t-ZrO$_2$ (100) slab in vacuum (P42/nmc, 5 cation layers), indexed on a 3.6 × 3.6 × 5.2 Å cell, bare | PBEsol on r²SCAN+rVV10 geometries (remark: not checked against measurements; it may have no barrier to the lower form; only metastable) | surface energy per unit area (mean of both faces): 1.5 J/m² | energy difference E − E$_m$ (m: bulk monoclinic P21/c phase): 785.8 meV per cation | absolute difference in E$_{vac}$ between the top and bottom surfaces: 0.00 eV
CoSi2, (597) surface, fluorite structure, unreconstructed, terrace ending in a whole Si-Co-Si layer, vicinal to (111), third lowest-energy edge termination in PBEsol at midway chemical potentials, whose least coordinated atom is Co with 4 neighbours, with 1 fewer Si atom per period than the crystal and its terraces would have | DFT-PBEsol (remark: not checked against measurements) | surface energy per unit area (chemical potentials midway between the pure elements' limits): 2.1 J/m²
t-Hf$_{0.5}$Zr$_{0.5}$O$_2$ (001) slab in vacuum (P42/nmc, 6 cation layers), indexed on a 3.6 × 3.6 × 5.2 Å cell, Hf and Zr in alternate planes, bare | one-shot HSE06 on r²SCAN+rVV10 orbitals and geometries (remark: not checked against measurements; it may have no barrier to the lower form; only metastable) | surface energy per unit area (mean of both faces): 1.3 J/m² | energy difference E − E$_m$ (m: bulk monoclinic P21/c phase): 471.6 meV per cation
unsupported orthorhombic SnO$_2$(100) film (α-PbO$_2$ type, Pbcn, 2 cation layers), indexed on a 4.7 × 5.7 × 5.2 Å cell, bare | r²SCAN on r²SCAN+rVV10 geometries (remark: not checked against measurements) | surface energy per unit area (mean of both faces): 1.8 J/m² | energy relative to bulk rutile (P42/mnm): 1764.0 meV per cation | bulk energy of the corresponding polymorph with respect to rutile (P42/mnm): 50.4 meV per cation | absolute difference in E$_{vac}$ between the top and bottom surfaces: 0.00 eV
t-HfO$_2$ (101) slab in vacuum (P42/nmc, 5 cation layers), indexed on a 3.6 × 3.6 × 5.2 Å cell, with 4 × (O replaced by 2 F) on each face per 45 Å² cell | LDA on r²SCAN+rVV10 geometries (remark: not checked against measurements; it may have no barrier to the lower form; only metastable) | surface energy per unit area (mean of both faces, relative to the crystal and free HF and H2O at 0 K): -1.1 J/m² | relative energy (references: monoclinic P21/c bulk, free HF and free H$_2$O, 0 K): -185.9 meV per cation
a free-standing (010) film of 10 cation layers cut from β (C2/m) Ga2O3, indexed on a 12.2 × 3.0 × 5.8 Å cell, with 3 NH3 taken up on each face per 69 Å² cell | r²SCAN+rVV10 (remark: not checked against measurements) | surface energy per unit area (mean of both faces, relative to the crystal and free NH3 at 0 K): 0.6 J/m² | energy relative to the bulk β (C2/m) phase and free NH$_3$ at 0 K: 126.4 meV per cation | E$_{ads}$ per NH$_3$ on the clean slab (negative if exothermic): -1.719 eV
cobalt in P6$_3$/mmc, #194, (30$\bar{3}$4) slab, unreconstructed, terrace ending in a close pair of planes, vicinal to (10-11), second lowest-energy edge termination in PBEsol, whose least coordinated atom is Co with 7 neighbours | LDA on rescaled PBEsol geometries (remark: not checked against measurements) | surface energy per unit area: 3.2 J/m²; vs experimental value: Co (phase not stated): mean surface energy = 2.282 J/m² (high temperature, printed temperature unit doubtful)
a free-standing (110) film of 12 cation layers cut from anatase (I41/amd) TiO2, with 3 H2O taken up on each face per 25 Å² cell | PBEsol on r²SCAN+rVV10 geometries (remark: the same calculation in r2SCAN+rVV10 missed its lab check) | surface energy per unit area (mean of both faces, relative to the crystal and free H2O at 0 K): -0.8 J/m² | E$_{ads}$ per H$_2$O on the clean slab (negative if exothermic): -1.059 eV